DFT results

Calculations on Ni(001) on HfO2(001) (tetragonal zirconia structure) with r2SCAN+rVV10 yield an interfacial separation of 1.61 Å.

Calculations on magnesium cadmium oxide (Mg2CdO3) (No. 164) with G0W0@r2SCAN (with r2SCAN's spin-orbit coupling added) yield a computed G0W0+SOC direct band gap of 4.47 eV and a computed energy of the minimum direct gap above Eg in G₀W₀ with SO coupling of 0.13 eV.